1. chromium cobalt boride (Cr₂CoB₂) (P4/mbm, tetragonal), neutral boron vacancy, 40 atoms/cell: r²SCAN electronic density of states near the Fermi level (within about 0.4 eV) 0.580 states/eV per atom, DOS spin polarization near EF 49.38 %, M_tot per cell 35.76 μB, max. atomic spin moment ms 1.651 μB
2. titanium copper oxide (TiCu₃O₄) (Cm, monoclinic), (010) facet, d_slab = 5.9 Å: HSE electron affinity 6.05 eV
3. Mg-Sc-Ag-Zn compound MgSc₄AgZn₂ (C2/m, monoclinic): GGA-PBEsol cell volume per atom 19.4 Å³/atom
4. La-Ru-Sn compound La₆RuSn₂ (P6̄2m, hexagonal), (101̄0) facet, d_slab = 14.5 Å: HSE electronic density of states near the Fermi level (within about 0.2 eV) 0.764 states/eV per atom
5. barium zirconium nitride (BaZrN₂), film, in (100) orientation,, thickness ≈ 10 Å, Pb substituted for the outermost Ba: HSE ionisation energy 4.54 eV
6. strontium tungsten oxide (SrW₂O₆) (C2/m, monoclinic): GW (G0W0@r2SCAN) computed largest Eg near the Fermi energy 2.935 eV, computed energy gap between occupied and unoccupied states 2.935 eV
7. Mg-La compound Mg₃La₄ (Cmmm, orthorhombic), neutral lanthanum vacancy (14-fold site), 28 atoms/cell: GGA-PBEsol electronic density of states near the Fermi level (within about 0.4 eV) 1.306 states/eV per atom
8. PtSe2 (R-3m), sheet, 5 layers: HSE12s computed direct band gap 1.292 eV
9. Ti6NO (P-31c), neutral B interstitial, 64-atom cell, from the pure elements: r²SCAN formation energy E_f -0.75 eV
10. YFBr₂, iodine substituting for bromine in a sheet, 1 of 18 replaced: LDA ionisation energy 7.11 eV
11. Ta-Mo-Os compound Ta₂MoOs (Fm3̄m, cubic): LDA electronic density of states near the Fermi level (within about 0.4 eV) 0.337 states/eV per atom
12. chromium molybdenum arsenide (CrMoAs₂) (Pmc2₁, orthorhombic), (010) facet, d_slab = 12.5 Å: PBEsol+DMFT largest long-lived d-shell local moment in the paramagnetic state 1.143 μB, instantaneous d-shell moment (maximum over sites) 2.279 μB, quasiparticle mass renormalization 1.646